Calculated properties

formula & case & functional & remark & result \\
\hline
a-HfO$_{2}$ at 6.7 OH nm⁻² with surface-bound O-Ru(C$_{6}$H$_{6}$)(chd·H)* from the Ru(C$_{6}$H$_{6}$)(chd) + O-H* step that moves H onto chd & reaction Ru(C6H6)(chd·H)* + H2 → Ru(chd·H)(H2)* + C6H6 (with the co-reactant's H-H bond parted), supercell area 1.19 nm², p$_{gas}$ = 10 Pa & transition-state theory on HSE06-D3(BJ)//r²SCAN+rVV10 & not checked against measurements; a lower path may exist; a structure isn't fully relaxed; one patch of a glass that a learned potential made; the saddle may be that of another motion; with estimated vibrations & log10 of the first-order rate constant for reaction of the adsorbed species, in s⁻¹, at 250 °C -2.6 \\
SiO$_{2}$ (amorphous, dried, strained exposed Si, 1.4 free OH/nm²) & reaction Mo(PhEt)2 → Mo(PhEt)* + PhEt (with further changes of bonds; Mo(PhEt)2 = bis(ethylbenzene)molybdenum), supercell area 1.45 nm², p$_{gas}$ = 10 Pa & transition-state theory on rev-vdW-DF2//r²SCAN+rVV10 & this method missed its lab check on sticking probabilities; a lower path may exist; a spin crossing wasn't calculated; one patch of a glass that a learned potential made; other bonds change too; the path was followed in a higher electronic state; the saddle may be that of another motion; the slab has a lower form & log10 of the net rate per site in s⁻¹ at 150 °C, ignoring competing reactions -5.4; log10 of the net rate per site in s⁻¹ at 250 °C, ignoring competing reactions -4.6; log10 of the net rate per site in s⁻¹ at 350 °C, ignoring competing reactions -4.1; log10 of the net rate per site in s⁻¹ at 450 °C, ignoring competing reactions -3.6 \\
pristine TiN(100) & MoCl5 adsorbed on a full inhibitor layer of 1,2-ethanedithiol (bound by ethanedithiol → C2H5S2* + ½ H2; 3.4 per nm²), less one molecule per cell,, 1.78 nm² supercell & transition-state theory on optB88-vdW//r²SCAN+rVV10 & not checked against measurements; the reference layer relaxed to a lower form; with estimated vibrations & Arrhenius activation energy of molecular desorption at 400 °C 3.42 eV; lg(k$_{des}$/s⁻¹), molecular desorption, T = 250 °C -13.7; lg(k$_{des}$/s⁻¹), molecular desorption, T = 400 °C -6.3; lg(k$_{des}$/s⁻¹), molecular desorption, T = 550 °C -1.7 \\
a-Al$_{2}$O$_{3}$ (7.2 OH/nm²) & reaction O-[C8H11O2Si]* + MoO2Cl2 → O-MoOCl2(O[C8H11O2Si])* at a full inhibitor layer of trimethoxy(phenyl)silane (bound by SiPh(OMe)3 + H* → SiC8H11O2* + CH4O; 1.8 per nm²), 1.11 nm² supercell & rev-vdW-DF2//r²SCAN+rVV10 & not checked against measurements; a higher saddle may lie on the way; an unconfirmed saddle; one patch of a glass that a learned potential made; the slab has a lower form & ΔE$_{TS}$ (vs. separated reactants) -0.29 eV; surface reaction barrier starting from the adsorbed state 0.24 eV \\
clean W(110) surface & SiH3(NSi2H6) adsorbed on a full inhibitor layer of aniline (bound by aniline → C6H6N* + ½ H2; 2.7 per nm²), less one molecule per cell,, 1.48 nm² supercell & transition-state theory on rev-vdW-DF2//r²SCAN+rVV10 & not checked against measurements; with estimated vibrations & Arrhenius activation energy of molecular desorption at 250 °C 3.26 eV; lg(k$_{des}$/s⁻¹), molecular desorption, T = 150 °C -17.3; lg(k$_{des}$/s⁻¹), molecular desorption, T = 250 °C -9.8; lg(k$_{des}$/s⁻¹), molecular desorption, T = 350 °C -4.8 \\
bare Ru(0001) & tris(acetylacetonato)ruthenium adsorbed on a full inhibitor layer of aniline (bound by aniline → C6H6N* + ½ H2; 1.9 per nm²), less one molecule per cell,, 1.57 nm² cell, gas at 10 Pa & transition-state theory on rev-vdW-DF2//r²SCAN+rVV10 & not checked against measurements; with estimated vibrations & log10 of the equilibrium fractional coverage by the intact molecule at 250 °C, ignoring reactions 0.0 \\
Mo native oxide, modeled as a-MoO$_{3}$ with 4.1 OH/nm² & reaction C2H5O* + H2O → EtOH + OH* at a full inhibitor layer of ethanol (bound by EtOH + OH* → C2H5O* + H2O; 3.4 per nm²), 1.46 nm² supercell & ωB97M-V//r²SCAN+rVV10 & r2SCAN+rVV10 missed its lab check on layers' densities and losses; one patch of a glass that a learned potential made & surface reaction barrier starting from the adsorbed state 0.83 eV; ΔE$_{TS}$ (vs. separated reactants) 0.43 eV; reaction energy between isolated reactants and isolated products 0.20 eV \\
clean Cu(111) surface & reaction C6H5S* + H2O → PhSH + OH* at a full inhibitor layer of benzenethiol (bound by PhSH → C6H5S* + ½ H2; 5.4 per nm²), supercell area 1.48 nm², p$_{gas}$ = 10 Pa & transition-state theory on optB88-vdW//r²SCAN+rVV10 & r2SCAN+rVV10 missed its lab check on layers' densities and losses; includes a rearrangement of the surface & Arrhenius E$_{a}$ of the reaction from the adsorbed state at 250 °C 0.44 eV; log10 of the first-order rate constant for reaction of the adsorbed species, in s⁻¹, at 250 °C 9.2 \\